With linear response in r²SCAN, we obtain for monoclinic Hf4Zr3N8 (space group C2/m) an electron-phonon coupling constant λ of 0.54.
Calculations on orthorhombic MgTi3N4 (space group Cmmm) with linear response in r²SCAN yield an electron-phonon coupling constant λ of 0.608.
With linear response in r²SCAN, we obtain for rhombohedral HfNbC2 (space group R-3m) an electron-phonon coupling constant λ of 0.64.
With linear response in r²SCAN, we obtain for orthorhombic Y3ZnS2 (space group Immm) an electron-phonon coupling constant λ of 0.28.
With linear response in r²SCAN, we obtain for orthorhombic Ca3Pd4Ge4 (space group Immm) an electron-phonon coupling constant λ of 0.45.
Calculations on Na7Tl (space group Fm-3m) with linear response in r²SCAN yield an electron-phonon coupling constant λ of 0.36.
With linear response in r²SCAN, we obtain for rhombohedral Ti8C4N (space group R-3m) an electron-phonon coupling constant λ of 0.26.
Calculations on hexagonal Zr2SiN (space group P63/mmc) with linear response in PBEsol yield an electron-phonon coupling constant λ of 0.59.
Calculations on Y3Se4 (space group Cmmm) with linear response in r²SCAN yield an electron-phonon coupling constant λ of 0.25.
Calculations on zirconium tin carbide MAX phase with linear response in r²SCAN yield an electron-phonon coupling constant λ of 0.36.
Calculations on AgCd5 (space group Cm) with linear response in r²SCAN yield an electron-phonon coupling constant λ of 0.28.
Calculations on orthorhombic La3PtSi2 (space group Pnma) with linear response in PBEsol yield an electron-phonon coupling constant λ of 0.44.
With linear response in r²SCAN, we obtain for tetragonal YCu2Ge2 (space group I4/mmm) an electron-phonon coupling constant λ of 0.27.
Calculations on Ca3Al2GeAs (space group Imm2) with linear response in PBEsol yield an electron-phonon coupling constant λ of 0.73.
With linear response in r²SCAN, we obtain for monoclinic Ti2Nb2C3 (space group C2/m) an electron-phonon coupling constant λ of 0.32.
Calculations on orthorhombic Ag3SiS4 (space group Pmn21) (spin-orbit: if heavy) with linear response in r²SCAN yield an electron-phonon coupling constant λ of 0.83.